Calculations on Ga_Be in strontium fluoroberyllate (P21/c, No. 14) (1 of 8 replaced) with r²SCAN-L yield a net spin moment of the cell of 1 μB and a largest spin moment on one atom of 0.396 μB.
Calculations on Al_As^{0} (site 2 of 6) in GaAl6As6Sb (Cm, No. 8) (42-atom supercell) with vdW-DF2 (remark: doubtful: the moment doesn't fit the electron count, so bands are partly filled on this k-mesh) yield a net spin moment of the cell of 1.178 μB and a largest spin moment on one atom of 0.084 μB.
With AM05, we obtain for Cd_Al in BaBi2Al2O7 (R32, No. 155) (x_Cd = 25%) a net spin moment of the cell of 1 μB and a largest spin moment on one atom of 0.275 μB.
With DFT (PBEsol), we obtain for v_Cl^{0} in vacancy-ordered double perovskite cesium tellurium chloride (36-atom supercell) a net spin moment of the cell of 0.998 μB and a largest spin moment on one atom of 0.340 μB.
Calculations on Sn_Ga (next to 1 In and 3 Se) in InGaSe2 (P-6m2, No. 187) (1 of 12 replaced) with r²SCAN+D3(BJ) (remark: doubtful) yield a net spin moment of the cell of 0.333 μB and a largest spin moment on one atom of 0.054 μB.
Calculations on H_O in α-tellurium dioxide (P41212, No. 92) (1 of 16 replaced) with r²SCAN+D3(BJ) yield a net spin moment of the cell of 1 μB and a largest spin moment on one atom of 0.128 μB.
With DFT (PBEsol), we obtain for Pt_Mg (site 2 of 2) in magnesium orthosilicate (P-3m1, No. 164) (x_Pt = 12.5%) a net spin moment of the cell of 2 μB and a largest spin moment on one atom of 1.217 μB.
Calculations on a neutral As vacancy (site 2 of 7) in InGa4Al2As7 (R3m) (42-atom cell) with r2SCAN meta-GGA yield a net spin moment of the cell of 1 μB and a largest spin moment on one atom of 0.137 μB.
With r²SCAN+D4, we obtain for H_O in delafossite LaCuO2 (R-3m, No. 166) (1 of 16 replaced) (remark: doubtful) a net spin moment of the cell of 0.384 μB and a largest spin moment on one atom of 0.012 μB.
Calculations on Ca_Lu in lutetium stannate (Fd-3m, No. 227) (1 of 8 replaced) with r²SCAN+D3(BJ)-ATM (remark: doubtful: the moment doesn't fit the electron count, so bands are partly filled on this k-mesh) yield a net spin moment of the cell of 0.679 μB and a largest spin moment on one atom of 0.044 μB.
Calculations on Ni substituting for Zn in ZnN6 (P1) (1 in 4) with DFT-LDA yield a net spin moment of the cell of 2 μB and a largest spin moment on one atom of 1.369 μB.
Calculations on Hf_Ti in MnTiVSe4 (P1, No. 1) (1 of 4 replaced) with r2SCAN meta-GGA yield a net spin moment of the cell of 0.001 μB and a largest spin moment on one atom of 4.360 μB.
Calculations on Sc_Nb^{0} in ScNbCo2Sb2 (Pmn21, No. 31) (24-atom supercell) with MS0 (remark: doubtful: the moment doesn't fit the electron count, so bands are partly filled on this k-mesh) yield a net spin moment of the cell of 1.099 μB and a largest spin moment on one atom of 0.242 μB.
With DFT (PBEsol), we obtain for Sb_Pb in a sheet of CaPb2O2Cl2 (1 of 10 replaced) a net spin moment of the cell of 1 μB and a largest spin moment on one atom of 0.129 μB.
Calculations on Br_O (site 1 of 3) in sulfur trioxide (P21/c, No. 14) (1 of 24 replaced) with rVV10 yield a net spin moment of the cell of 1 μB and a largest spin moment on one atom of 0.210 μB.
Calculations on v_Sb^{0} in B3PAsSb (Cm, No. 8) (36-atom supercell) with HLE16 yield a net spin moment of the cell of 0.997 μB and a largest spin moment on one atom of 0.440 μB.